Relaxed structures from a DFT study of one N2 molecule in amorphous CaMgSi2O6

They can include metastable forms, forms that only their symmetry keeps from distorting, and reference structures, such as a clean host or a free molecule. Many lattices were held, and may come from another functional. Learned potentials proposed many of the starting structures, and made any amorphous part.

A cell of the film with one added N2 (11 Ca, 11 Mg, 2 N, 66 O and 22 Si atoms), relaxed in r2SCAN+rVV10:
112
Lattice="10.9165 -0.1221 -0.0619 -0.1246 11.3665 -0.1936 -0.0607 -0.1931 11.0046" pbc="T T T"
Mg 10.571 2.509 0.021
O 7.872 8.352 -0.003
O 2.205 4.789 0.055
O 2.218 9.636 0.109
O 8.957 5.823 0.348
Ca 9.257 10.294 0.255
O 9.144 1.276 0.434
Mg 2.462 7.696 0.369
Si 7.571 1.37 0.762
O 3.722 0.514 0.889
O 4.67 3.766 1.013
Si 8.366 7.159 0.984
Ca 2.65 2.731 1.121
O 7.117 2.869 1.131
Ca 5.763 8.502 1.143
Si 2.557 10.733 1.234
Ca 0.041 5.751 1.456
O 4.155 6.901 1.456
O 9.7 7.723 1.811
O 7.094 0.33 1.882
O 0.077 3.45 1.854
O 1.303 0.063 2.013
Si 5.865 3.453 1.987
O 7.151 6.971 1.996
O 1.732 7.05 2.047
O 3.268 10.008 2.494
O 8.998 10.176 2.486
Si 3.14 6.59 2.718
Ca 5.146 0.004 2.893
O 6.59 4.592 2.909
Si 9.705 8.855 3.007
O 5.311 2.359 3.113
O 2.287 2.111 3.267
Si 10.501 2.92 3.279
O 8.878 3.229 3.432
O 3.142 5.157 3.407
O 5.869 8.977 3.374
Si 1.324 0.835 3.49
O 10.651 1.275 3.517
O 0.197 9.143 3.685
N 10.445 5.888 3.759
Ca 8.45 0.516 3.943
Mg 7.096 7.036 3.886
O 3.422 7.803 3.888
Si 7.69 4.179 4.047
Mg 2.005 9.349 3.97
N 0.418 6.619 4.112
O 8.704 8.196 4.213
Mg 2.537 3.65 4.434
Si 4.765 8.545 4.448
O 0.379 3.704 4.559
O 1.792 -0.032 4.756
Si 5.587 2.248 4.756
O 8.079 5.518 4.826
O 6.158 0.731 4.867
O 6.849 3.221 5.043
O 5.503 7.246 5.234
O 4.241 2.586 5.536
O 4.538 9.765 5.472
O 8.211 10.3 5.744
Si 8.727 8.756 5.751
O 1.924 8.875 5.938
Mg 6.219 10.701 5.994
O 9.072 1.9 6.064
O 2.136 4.033 6.349
Mg -0.055 3.326 6.415
O 0.878 6.419 6.423
O 10.246 8.672 6.35
O 7.817 7.786 6.634
Si 0.784 8.062 6.632
Ca 2.765 10.83 6.55
O 3.539 6.235 6.746
Si 5.08 6.698 6.716
Mg 8.339 5.878 6.767
Si 2.114 5.505 6.978
O 6.15 5.497 7.003
Ca 9.993 0.035 7.309
Si 8.307 2.652 7.275
Mg 3.527 2.932 7.306
O 6.717 2.968 7.538
O 9.082 4.095 7.452
O 0.512 2.084 7.738
O 5.247 7.861 7.843
O 6.236 0.006 7.985
Si 6.061 4.306 8.2
O 0.899 11.1 8.245
O 3.047 1.349 8.339
O 0.913 8.035 8.27
O 8.515 1.546 8.506
O 4.527 4.037 8.544
O 1.79 5.148 8.513
O 3.306 9.678 8.524
O 9.403 6.657 8.619
Si 1.451 1.288 8.781
Ca 7.403 8.389 8.857
O 8.36 10.452 8.934
Si 7.477 0.329 8.964
Si 4.284 8.506 9.074
Si 10.646 7.436 9.293
O 6.892 4.941 9.407
Mg 1.417 9.645 9.351
Mg 8.864 4.925 9.565
Ca 4.564 0.082 9.784
O 3.573 7.264 9.799
Si 1.088 4.97 9.931
O 10.623 4.019 9.977
O 10.493 8.828 10.03
O 5.39 9.242 10.009
O 6.721 0.798 10.348
O 1.237 1.664 10.34
O 0.635 6.556 10.345
Ca 4.381 5.215 10.596

A cell of the film (11 Ca, 11 Mg, 66 O and 22 Si atoms), relaxed in r2SCAN+rVV10:
110
Lattice="10.9165 -0.1221 -0.0619 -0.1246 11.3665 -0.1936 -0.0607 -0.1931 11.0046" pbc="T T T"
Mg 10.507 2.558 0.002
O 2.171 4.878 -0.014
O 2.138 9.725 0.047
Mg 2.395 7.782 0.331
O 8.074 8.506 0.255
O 8.998 5.895 0.442
O 9.215 1.186 0.53
Ca 9.702 10.285 0.59
O 3.689 0.571 0.906
Si 7.64 1.205 0.872
O 4.684 3.737 0.945
Ca 2.612 2.8 1.11
O 7.093 2.685 1.219
Si 8.424 7.198 1.154
Ca 5.792 8.527 1.168
Si 2.499 10.795 1.194
O 4.085 6.982 1.452
Ca 0.103 5.793 1.605
O -0.012 3.508 1.844
O 1.199 0.116 1.928
O 7.257 0.147 2.028
Si 5.836 3.389 1.965
O 7.126 6.986 2.054
O 1.662 7.291 2.086
O 9.729 7.548 2.16
O 3.147 10.068 2.49
Si 3.057 6.708 2.705
O 6.533 4.575 2.848
Ca 5.141 -0.02 2.914
O 9.695 10.07 2.913
O 5.213 2.354 3.113
O 2.174 2.135 3.277
Si 10.389 2.993 3.265
O 2.936 5.221 3.27
Si 1.192 0.863 3.434
O 8.774 3.249 3.437
Si 9.867 8.574 3.425
O 5.798 9.028 3.369
O 10.554 1.358 3.5
Mg 7.026 7.074 3.938
O 3.393 7.842 3.927
Si 7.6 4.213 4.036
Mg 1.924 9.324 3.973
Ca 8.485 0.416 4.088
Mg 2.356 3.751 4.371
O 8.568 8.235 4.406
O 0.241 8.301 4.369
O 0.239 3.868 4.513
Si 4.724 8.617 4.483
O 1.426 11.251 4.455
Si 5.513 2.271 4.761
O 8.057 5.555 4.782
O 6.142 0.777 4.862
O 6.717 3.315 5.049
O 5.476 7.334 5.276
O 4.498 9.867 5.464
O 4.164 2.532 5.564
O 8.011 10.37 5.823
Si 8.569 8.859 5.933
O 1.94 9.046 5.988
O 8.981 1.879 6.116
O 0.852 6.512 6.117
Mg 6.105 10.841 6.09
O 2.095 4.145 6.284
Si 0.639 8.182 6.26
Mg 10.82 3.322 6.364
O 10.12 8.96 6.436
Ca 2.712 10.967 6.52
Mg 8.298 5.905 6.774
O 3.488 6.322 6.755
Si 5.038 6.759 6.753
O 7.756 7.816 6.806
Si 2.01 5.646 6.879
O 6.103 5.539 6.998
Si 8.281 2.682 7.332
Mg 3.461 3.05 7.297
Ca 9.966 0.037 7.384
O 9.071 4.125 7.424
O 6.697 3.04 7.574
O 0.506 2.153 7.712
O 5.25 7.901 7.882
O 0.805 8.018 8.035
O 6.174 0.176 8.064
Si 6.028 4.375 8.219
O 0.923 11.181 8.248
O 3.034 1.463 8.362
O 1.577 5.251 8.394
O 3.363 9.763 8.527
O 8.481 1.637 8.624
O 4.488 4.124 8.557
O 9.346 6.675 8.637
Si 1.437 1.374 8.784
O 8.348 10.476 8.805
Si 7.471 0.357 9.013
Ca 7.5 8.413 9.055
Si 4.296 8.559 9.091
Si 10.645 7.489 9.155
Mg 1.442 9.607 9.182
O 6.859 5.026 9.426
Mg 8.829 5.016 9.645
Ca 4.544 0.175 9.79
O 3.516 7.336 9.786
Si 1.016 5.063 9.886
O 10.49 8.882 9.915
O 10.571 4.082 9.984
O 5.417 9.226 10.066
O 1.197 1.756 10.34
O 0.608 6.652 10.306
O 6.77 0.641 10.475
Ca 4.34 5.277 10.613

A cell of the film with one added N2 (11 Ca, 11 Mg, 2 N, 66 O and 22 Si atoms), relaxed in r2SCAN+rVV10:
112
Lattice="11.6196 -0.3585 -0.2594 -0.3562 11.3331 -0.1725 -0.2551 -0.1723 10.9692" pbc="T T T"
O 8.756 7.409 -0.261
Si 3.25 5.12 -0.057
Mg 4.143 7.853 -0.059
Si 7.548 10.521 0.049
O 11.131 6.438 0.109
O 11.005 9.008 0.156
Ca 4.303 0.251 0.301
O 2.354 6.361 0.375
O 2.775 9.276 0.537
O 6.126 11.107 0.476
Si 10.196 7.696 0.588
Ca 10.79 -0.272 0.846
Si 1.674 2.607 0.785
O 4.515 5.06 0.956
O 2.503 1.377 1.35
O 8.369 9.939 1.301
O 8.876 4.742 1.365
O 8.026 2.215 1.697
Mg 0.867 6.268 1.656
O 1.036 3.711 1.822
O 9.803 7.562 2.147
O 4.19 7.963 2.078
Si 2.723 8.815 2.11
Mg 6.892 0.737 2.334
Si 8.058 3.733 2.324
O 6.455 4.096 2.344
Si 4.971 4.597 2.43
O 5.003 1.005 2.578
O 1.528 7.844 2.586
Mg 8.199 8.578 2.609
O 6.693 7.524 2.855
Mg 2.21 0.373 2.996
O 0.285 0.453 3.026
O 3.981 3.451 2.985
Mg 9.565 5.766 2.982
O 2.813 10.059 3.131
O -0.134 5.507 3.212
Si 5.193 7.372 3.246
Si 0.34 3.967 3.283
O 10.915 2.446 3.359
O 4.798 5.8 3.526
Si 4.496 2.061 3.679
O 6.687 10.935 3.741
O 8.62 4.118 3.797
Si 11.139 0.912 3.94
O 9.616 0.364 4.042
O 3.216 1.329 4.395
O 1.51 3.892 4.415
O 8.585 9.26 4.441
Ca 0.527 7.726 4.63
O 4.678 8.161 4.599
Ca 4.463 10.653 4.611
Si 8.069 10.847 4.568
O 9.813 6.803 4.734
O 5.611 2.39 4.799
Si 9.554 8.261 5.385
O 0.393 1.259 5.551
O 10.953 9 5.617
Mg 2.164 2.057 5.838
Ca 5.468 4.515 5.846
Si 1.503 4.785 5.795
O 1.85 6.334 5.764
Ca 9.011 4.665 5.932
O 7.137 6.018 6.022
O 8.136 0.091 6.199
Mg 6.7 1.486 6.191
Si 4.605 7.869 6.218
O -0.008 4.603 6.447
O 2.583 3.913 6.643
O 3.386 8.896 6.624
O 8.618 8.114 6.716
O 7.466 3.219 6.847
O 4.417 6.389 6.773
O 6.046 8.425 6.76
O 5.189 0.399 6.878
Si 7.235 7.302 6.937
Ca 0.155 11.122 7.164
O 2.67 0.961 7.441
Mg 2.784 6.188 7.852
O 5.281 3.724 8.001
O 9.964 4.989 8.031
Si 4.138 0.504 8.105
Si -0.139 4.918 8.092
Si 2.818 9.145 8.177
Ca 8.491 -0.102 8.343
Si 6.78 3.125 8.34
O 1.262 9.455 8.257
O 10.665 0.687 8.367
O 7.179 6.84 8.523
N 9.766 9.302 8.495
Ca 3.082 3.07 8.644
O 0.972 5.979 8.552
N 10.415 8.418 8.666
O 3.71 10.376 8.739
O 7.091 1.612 8.828
O 0.261 3.453 8.794
O 3.137 7.815 9.041
Si 10.93 1.973 9.292
Mg 5.615 5.322 9.325
O 4.289 1.429 9.427
O 3.636 5.189 9.456
O 7.156 4.064 9.638
O 7.106 9.253 9.771
O 9.679 2.692 9.969
Si 7.108 7.634 9.966
Ca 0.858 7.866 10.033
Ca 9.188 4.904 10.164
O 5.729 7.038 10.537
O 8.65 0.14 10.589
Mg 7.968 2.035 10.634
O 0.246 1.772 10.834
O 2.325 3.453 10.833

A cell of the film with one added N2 (11 Ca, 11 Mg, 2 N, 66 O and 22 Si atoms), relaxed in r2SCAN+rVV10:
112
Lattice="11.6196 -0.3585 -0.2594 -0.3562 11.3331 -0.1725 -0.2551 -0.1723 10.9692" pbc="T T T"
O 8.889 0.458 -0.204
O 8.612 7.334 -0.236
Si 3.281 5.106 -0.071
Mg 4.035 7.841 -0.063
O 10.855 8.91 -0.138
N 6.62 2.627 0.022
O 11.035 6.374 0.082
Si 7.585 10.571 0.143
N 5.535 2.705 0.248
Ca 4.293 0.168 0.276
O 2.338 6.335 0.334
Mg 8.757 2.348 0.371
Si 10.087 7.649 0.499
O 2.74 9.312 0.589
Ca 10.533 10.935 0.595
O 6.123 11.028 0.586
Si 1.725 2.564 0.757
O 4.492 5.107 1.018
O 8.833 4.241 1.21
O 2.522 1.309 1.319
O 8.448 9.931 1.332
Mg 0.831 6.264 1.604
O 1.084 3.628 1.816
O 9.747 7.562 2.082
O 4.127 7.957 2.131
Si 2.662 8.802 2.142
O 8.026 2.089 2.264
Mg 6.822 0.61 2.486
Si 8.047 3.699 2.525
O 6.479 4.184 2.506
Si 4.956 4.597 2.466
O 1.457 7.82 2.569
O 4.93 0.856 2.693
Mg 8.159 8.594 2.654
O 6.644 7.518 2.833
O 0.26 0.407 3.011
Mg 2.204 0.362 3.014
O 4.024 3.387 2.971
O -0.154 5.439 3.101
Mg 9.713 5.891 3.095
Si 0.339 3.919 3.241
O 2.684 9.982 3.249
O 10.9 2.404 3.315
Si 5.157 7.36 3.27
O 4.75 5.788 3.574
Si 4.475 2.006 3.734
O 8.688 4.391 3.822
O 6.689 10.748 3.798
Si 11.108 0.871 3.93
O 9.599 0.315 4.096
O 3.15 1.349 4.421
O 1.488 3.912 4.398
O 8.623 9.213 4.498
Ca 4.463 10.602 4.6
Si 8.065 10.796 4.64
O 4.675 8.1 4.659
O 5.617 2.314 4.826
O 10.032 6.896 4.815
Ca 0.818 7.971 4.765
Si 9.704 8.353 5.439
O 0.352 1.27 5.545
O 11.072 9.161 5.547
Ca 5.706 4.576 5.646
Si 1.48 4.79 5.781
O 1.928 6.321 5.799
Mg 2.103 2.059 5.86
O 7.276 6.269 5.947
Ca 9.106 4.84 5.975
O 8.117 0.051 6.26
Mg 6.649 1.452 6.343
Si 4.694 7.892 6.292
O -0.044 4.646 6.411
O 7.488 3.422 6.625
O 3.366 8.803 6.646
O 2.493 3.896 6.671
O 6.124 8.586 6.708
O 5.091 0.249 6.829
O 8.832 8.283 6.846
Si 7.379 7.523 6.908
O 4.6 6.436 6.977
Ca 0.118 11.157 7.204
O 2.595 0.916 7.423
O 5.232 3.747 7.732
Mg 2.788 6.124 7.821
Si 4.049 0.404 8.05
Si 6.78 3.29 8.113
Si -0.125 4.84 8.079
O 10.009 4.979 8.071
Si 2.704 9.059 8.16
O 1.136 9.33 8.16
O 7.01 1.719 8.4
Ca 8.402 0.008 8.455
O 10.612 0.568 8.466
O 7.203 7.031 8.458
Ca 3.198 3.058 8.598
O 1 5.869 8.56
O 0.242 3.332 8.686
O 3.559 10.305 8.736
Mg 5.542 5.592 8.845
O 2.999 7.753 9.053
Si 10.938 1.914 9.282
O 7.094 4.377 9.269
O 4.272 1.325 9.35
O 3.688 5.162 9.448
O 7.232 9.369 9.796
O 9.713 2.691 9.942
Si 7.064 7.738 9.928
Ca 0.679 7.775 9.892
Ca 9.074 4.888 10.094
O 5.622 7.22 10.383
O 0.274 1.745 10.818
O 2.366 3.426 10.808

A cell of the film with one added N2 (11 Ca, 11 Mg, 2 N, 66 O and 22 Si atoms), relaxed in r2SCAN+rVV10:
112
Lattice="11.6196 -0.3585 -0.2594 -0.3562 11.3331 -0.1725 -0.2551 -0.1723 10.9692" pbc="T T T"
O 10.76 8.959 -0.199
Si 3.196 5.149 -0.088
O 8.632 7.283 -0.134
Mg 4.063 7.836 -0.125
O 0.352 2.094 0.004
O 11.105 6.417 0.078
Si 7.523 10.505 0.099
O 2.325 6.428 0.297
Ca 4.306 0.289 0.373
Si 10.134 7.666 0.51
O 2.84 9.283 0.537
O 6.106 11.098 0.522
Ca 10.75 -0.328 0.822
Si 1.607 2.735 0.818
O 4.37 5.04 1.018
O 2.491 1.566 1.424
O 8.936 4.746 1.383
O 8.368 9.984 1.36
Mg 0.859 6.297 1.646
O 8.031 2.228 1.691
O 1.047 3.911 1.831
O 9.898 7.633 2.117
O 4.227 7.97 2.106
Si 2.768 8.827 2.108
O 6.449 4.121 2.208
Si 8.054 3.756 2.302
Mg 6.908 0.757 2.374
Si 4.974 4.617 2.444
O 5.018 1.068 2.583
O 1.558 7.864 2.58
Mg 8.285 8.611 2.66
O 6.781 7.53 2.753
O 0.274 0.442 3.006
Mg 2.214 0.428 3.005
Mg 9.541 5.829 2.992
O 4.04 3.506 3.142
O 2.832 10.098 3.103
Si 5.297 7.4 3.217
O 10.935 2.462 3.309
Si 0.322 4.038 3.302
O -0.16 5.578 3.283
O 4.918 5.832 3.536
Si 4.536 2.073 3.744
O 8.54 4.173 3.8
O 6.689 10.963 3.79
Si 11.14 0.924 3.915
O 9.617 0.373 4.048
O 3.242 1.334 4.427
O 1.499 3.916 4.424
O 8.547 9.269 4.529
Ca 0.532 7.763 4.626
O 4.878 8.187 4.605
Ca 4.464 10.647 4.641
Si 8.072 10.875 4.608
O 9.802 6.872 4.778
O 5.669 2.339 4.864
O 0.391 1.287 5.53
Si 9.582 8.324 5.463
O 10.976 9.088 5.556
Mg 2.157 2.09 5.833
Ca 5.65 4.54 5.79
Si 1.477 4.802 5.805
O 1.837 6.349 5.791
Ca 9.079 4.683 5.925
O 7.289 6.117 6.052
O 8.185 0.108 6.25
Si 4.744 7.865 6.215
Mg 6.714 1.449 6.317
O -0.048 4.592 6.426
O 3.497 8.878 6.56
O 2.54 3.938 6.678
O 4.512 6.377 6.741
O 7.512 3.275 6.847
O 6.148 8.445 6.841
O 5.181 0.318 6.909
O 8.763 8.23 6.906
Si 7.37 7.356 7.027
Ca 0.168 11.123 7.153
O 2.672 0.985 7.412
Mg 2.831 6.106 7.782
O 5.298 3.713 7.947
O 1.196 9.207 7.97
Si 4.097 0.456 8.102
Si -0.146 4.829 8.088
O 9.996 5.012 8.058
Si 2.779 9.05 8.054
Si 6.793 3.115 8.317
Ca 8.477 -0.295 8.375
O 10.644 0.525 8.515
Ca 3.124 3.05 8.639
O 1.026 5.82 8.55
O 7.229 6.81 8.576
O 7.084 1.566 8.707
O 0.167 3.322 8.721
O 3.531 10.333 8.707
O 3.099 7.754 8.96
Si 10.843 1.913 9.316
Mg 5.609 5.305 9.282
O 4.288 1.368 9.433
O 3.66 5.163 9.454
O 7.104 3.995 9.671
N 1.367 -0.202 9.824
Ca 0.708 7.744 9.815
O 7.106 9.206 9.844
O 9.555 2.664 9.864
Si 7.06 7.585 10.024
Ca 9.145 4.862 10.159
O 5.647 7.003 10.501
O 8.591 0.123 10.589
Mg 7.887 1.995 10.599
N 0.846 10.828 10.712
O 2.214 3.51 10.758

A cell of the film with one added N2 (11 Ca, 11 Mg, 2 N, 66 O and 22 Si atoms), relaxed in r2SCAN+rVV10:
112
Lattice="11.6196 -0.3585 -0.2594 -0.3562 11.3331 -0.1725 -0.2551 -0.1723 10.9692" pbc="T T T"
O 8.682 7.304 -0.227
O 10.872 8.922 -0.196
Mg 4.077 7.879 -0.057
Si 3.238 5.157 -0.035
Si 7.516 10.487 0.044
O 11.118 6.397 0.101
Ca 4.274 0.271 0.366
O 2.351 6.41 0.386
Ca 10.823 -0.325 0.532
Si 10.155 7.665 0.502
O 6.085 11.016 0.503
O 2.734 9.309 0.556
Si 1.696 2.666 0.854
O 4.485 5.074 0.998
O 8.426 9.936 1.24
O 8.91 4.771 1.365
O 2.534 1.466 1.458
O 8.025 2.251 1.657
Mg 0.857 6.285 1.678
O 1.05 3.806 1.846
O 9.859 7.619 2.098
O 4.179 8.015 2.11
Si 2.702 8.85 2.13
Mg 6.928 0.748 2.298
Si 8.076 3.762 2.309
O 6.478 4.153 2.328
O 5.066 1.092 2.544
Si 4.996 4.65 2.464
O 1.512 7.871 2.611
Mg 8.247 8.627 2.605
O 0.196 0.381 2.792
O 6.716 7.586 2.785
Mg 9.572 5.818 2.974
Mg 2.141 0.408 3.077
O 4.038 3.516 3.096
O 2.791 10.1 3.147
Si 5.234 7.442 3.245
O 10.951 2.395 3.327
Si 0.329 3.979 3.311
O -0.147 5.523 3.269
O 4.852 5.869 3.545
O 6.718 10.874 3.641
Si 4.565 2.088 3.698
Si 11.159 0.811 3.78
O 8.635 4.154 3.786
O 9.645 0.294 4.072
O 3.3 1.324 4.398
O 1.515 3.889 4.427
O 8.546 9.222 4.503
O 4.776 8.223 4.63
Ca 4.485 10.695 4.594
Si 8.036 10.814 4.553
Ca 0.539 7.747 4.666
O 5.677 2.361 4.839
O 9.81 6.845 4.785
O 0.591 1.075 5.275
Si 9.56 8.296 5.464
O 10.958 9.047 5.614
Mg 2.22 2.052 5.809
Ca 5.53 4.566 5.843
Si 1.558 4.797 5.796
O 1.895 6.349 5.781
Ca 9.01 4.79 5.917
O 7.183 6.175 5.981
O 8.012 0.024 6.18
N 9.809 2.47 6.188
Si 4.661 7.918 6.248
Mg 6.662 1.49 6.335
N 10.166 1.441 6.41
O 0.054 4.619 6.447
O 2.637 3.912 6.63
O 3.408 8.912 6.634
O 7.401 3.372 6.821
O 4.468 6.433 6.79
O 6.082 8.501 6.844
O 5.112 0.379 6.902
O 8.702 8.218 6.888
Si 7.282 7.382 6.993
Ca 0.144 11.12 7.149
O 2.611 0.995 7.476
Mg 2.82 6.181 7.859
O 5.259 3.751 8.029
O 10.006 4.945 8.043
Si 4.073 0.504 8.134
Si -0.113 4.822 8.095
Si 2.758 9.133 8.157
O 1.185 9.383 8.171
Ca 8.433 -0.322 8.328
Si 6.764 3.154 8.313
O 7.168 6.795 8.535
O 7.118 1.596 8.622
O 1.027 5.827 8.609
O 10.689 0.416 8.683
Ca 3.071 3.089 8.663
O 0.214 3.282 8.705
O 3.583 10.388 8.771
O 3.074 7.816 9.038
O 4.284 1.433 9.447
Si 10.937 1.869 9.36
Mg 5.606 5.297 9.378
O 3.645 5.204 9.485
O 7.144 3.974 9.688
O 7.125 9.212 9.754
O 9.675 2.637 9.95
Ca 0.75 7.834 9.938
Si 7.075 7.595 9.978
Ca 9.198 4.853 10.162
O 8.525 0.145 10.527
O 5.674 7.043 10.527
Mg 7.923 2.036 10.563
O 2.305 3.492 10.844
O 0.274 1.811 10.922

A cell of the film with one added N2 (11 Ca, 11 Mg, 2 N, 66 O and 22 Si atoms), relaxed in r2SCAN+rVV10:
112
Lattice="11.6196 -0.3585 -0.2594 -0.3562 11.3331 -0.1725 -0.2551 -0.1723 10.9692" pbc="T T T"
Mg 4.093 7.977 -0.218
O 10.83 8.875 -0.174
Si 3.229 5.144 -0.051
O 8.71 7.113 -0.063
O 11.187 6.351 0.125
Si 7.673 10.496 0.275
Ca 4.312 0.296 0.459
O 2.413 6.404 0.451
O 2.707 9.344 0.461
Si 10.199 7.587 0.551
Ca 10.562 10.95 0.565
O 6.214 11.061 0.632
Si 1.651 2.634 0.809
O 4.593 4.912 0.84
O 2.505 1.441 1.41
O 9.009 4.708 1.46
O 8.542 10.08 1.553
Mg 0.916 6.328 1.73
O 8.048 2.229 1.765
O 1.005 3.72 1.853
O 4.23 8.135 1.982
Si 2.723 8.906 2.04
O 9.965 7.593 2.16
O 6.525 4.178 2.339
Si 8.114 3.744 2.389
Si 5.028 4.647 2.395
Mg 6.926 0.778 2.45
O 5.043 1.135 2.616
O 1.557 7.94 2.598
O 6.759 7.629 2.677
Mg 8.355 8.588 2.701
O 0.194 0.444 3.009
O 2.814 10.178 3.035
Mg 2.135 0.463 3.057
O 4.047 3.559 3.072
Mg 9.606 5.797 3.063
Si 5.262 7.503 3.102
Si 0.303 3.972 3.31
O -0.11 5.531 3.27
O 4.814 5.947 3.336
O 10.869 2.452 3.363
Si 4.508 2.141 3.754
Si 11.055 0.902 3.937
O 8.617 4.152 3.88
O 6.598 11.019 3.878
O 9.538 0.387 4.169
O 3.187 1.418 4.404
O 1.472 3.886 4.461
O 4.818 8.239 4.516
Ca 0.485 7.893 4.637
O 8.425 9.264 4.565
Ca 4.395 10.686 4.614
Si 7.98 10.873 4.687
O 9.774 6.905 4.798
O 5.581 2.405 4.937
O 0.361 1.266 5.512
Si 9.514 8.359 5.471
O 10.864 9.201 5.473
O 1.743 6.428 5.719
Mg 2.053 2.23 5.761
Si 1.451 4.88 5.787
Ca 5.582 4.515 6.002
Ca 9.034 4.637 6.016
O 7.268 6.061 6.129
Si 4.669 7.862 6.115
O 8.06 0.073 6.341
Mg 6.589 1.423 6.4
O -0.047 4.598 6.446
O 3.429 8.891 6.491
O 4.397 6.379 6.602
O 2.566 4.088 6.675
O 6.085 8.378 6.768
O 4.952 0.36 6.92
O 8.714 8.245 6.914
O 7.438 3.227 6.967
Si 7.334 7.342 7.054
Ca 0.156 11.111 7.122
O 2.479 1.236 7.378
Mg 2.838 6.092 7.795
O 0.938 8.938 7.77
Si 2.522 8.996 7.889
Si 3.806 0.534 8.052
Si -0.125 4.798 8.11
O 10.006 4.929 8.115
O 5.283 3.692 8.198
Ca 8.52 -0.306 8.442
O 10.683 0.466 8.475
Si 6.782 3.066 8.465
O 2.847 10.462 8.473
O 1.037 5.783 8.598
O 7.286 6.883 8.618
N 5.683 10.145 8.639
Ca 3.009 3.111 8.655
O 0.226 3.277 8.707
O 7.069 1.514 8.846
O 3.018 7.822 8.893
Si 10.929 1.835 9.292
O 4.11 1.31 9.442
N 4.981 9.71 9.383
O 3.613 5.223 9.467
O 7.183 3.904 9.836
Mg 5.561 5.078 9.789
Ca 0.689 7.746 9.838
O 9.674 2.573 9.931
Si 7.156 7.507 10.118
O 7.386 9.109 10.117
Ca 9.255 4.768 10.243
O 5.697 6.987 10.564
O 8.691 0.1 10.669
Mg 7.98 1.958 10.692
O 2.244 3.504 10.833
O 0.26 1.737 10.86

A cell of the film with one added N2 (11 Ca, 11 Mg, 2 N, 66 O and 22 Si atoms), relaxed in r2SCAN+rVV10:
112
Lattice="11.6196 -0.3585 -0.2594 -0.3562 11.3331 -0.1725 -0.2551 -0.1723 10.9692" pbc="T T T"
O 8.513 7.378 -0.188
O 10.652 9.017 -0.214
Si 3.184 4.973 -0.083
Mg 3.845 7.657 -0.045
Si 7.545 10.706 -0.026
O 11.004 6.5 0.094
N 4.505 9.685 0.167
N 4.267 10.76 0.275
O 6.821 0.56 0.355
O 2.242 6.123 0.437
Ca 4.847 1.803 0.495
Si 10.001 7.73 0.489
O 2.174 8.783 0.664
Ca 10.878 -0.313 0.775
Si 1.678 2.475 0.752
O 4.497 4.872 0.887
O 2.653 1.359 1.312
O 8.84 4.907 1.374
O 8.064 10.258 1.428
O 8.351 2.269 1.744
Mg 0.745 6.389 1.681
O 1.007 3.539 1.771
O 6.474 3.881 2.111
O 9.72 7.747 2.088
O 3.997 7.772 2.09
Si 2.521 8.612 2.227
Si 8.136 3.791 2.288
Mg 7.258 0.723 2.361
Si 5.047 4.517 2.365
O 5.326 1.062 2.643
Mg 8.123 8.742 2.614
O 6.586 7.71 2.682
O 11.352 5.05 2.795
Mg 2.343 0.304 2.896
O 0.406 0.47 2.931
O 4.075 3.365 2.95
Mg 9.566 5.913 2.99
O 1.435 7.685 2.969
O 2.826 9.947 3.088
Si 0.301 3.925 3.196
Si 5.156 7.34 3.171
O 10.914 2.401 3.386
O 5.006 5.72 3.451
Si 4.664 2.041 3.733
O 8.52 4.276 3.791
O 6.763 10.95 3.809
Si 11.229 0.861 3.874
O 9.736 0.215 3.963
O 3.375 1.224 4.326
O 1.498 3.964 4.306
O 8.536 9.226 4.528
Ca 4.559 10.578 4.534
O 4.681 8.038 4.582
Si 8.157 10.855 4.599
O 9.903 6.886 4.845
O 5.679 2.472 4.893
Ca 0.713 7.896 5.059
O 0.495 1.203 5.475
Si 9.568 8.332 5.498
Mg 2.272 1.954 5.736
O 10.919 9.153 5.691
Ca 5.661 4.573 5.842
Si 1.498 4.704 5.762
Ca 9.082 4.728 5.915
O 1.909 6.238 5.883
O 7.273 6.178 6.041
O 8.305 0.214 6.183
Si 4.618 7.812 6.211
Mg 6.782 1.503 6.264
O -0.013 4.544 6.436
O 2.566 3.767 6.538
O 3.293 8.731 6.549
O 6.03 8.496 6.717
O 5.254 0.334 6.776
O 7.517 3.335 6.834
O 4.502 6.354 6.853
O 8.675 8.296 6.912
Si 7.268 7.434 7
Ca 0.553 -0.135 7.35
O 2.725 0.923 7.361
Mg 2.756 6.172 7.839
Si 4.191 0.437 8.001
O 5.312 3.71 7.96
O 9.965 4.934 8.049
Si -0.145 4.843 8.09
Si 2.743 9.087 8.101
O 1.175 9.378 8.108
Ca 8.578 -0.305 8.247
O 10.65 0.637 8.326
Si 6.826 3.13 8.316
Ca 3.091 3.01 8.517
O 0.94 5.925 8.548
O 3.685 10.305 8.533
O 7.064 6.951 8.555
O 7.216 1.589 8.666
O 0.262 3.379 8.79
O 3.001 7.791 9.032
Mg 5.542 5.31 9.249
O 4.404 1.42 9.27
Si 10.923 1.898 9.283
O 3.553 5.116 9.433
O 7.105 4.021 9.666
Ca 0.591 7.893 9.873
O 9.709 2.638 10.007
Si 6.883 7.644 10.046
O 6.839 9.287 9.955
Ca 9.143 4.849 10.179
O 8.878 -0.023 10.419
O 5.521 6.943 10.513
Mg 8.013 1.855 10.607
O 0.273 1.623 10.785
O 2.381 3.258 10.766
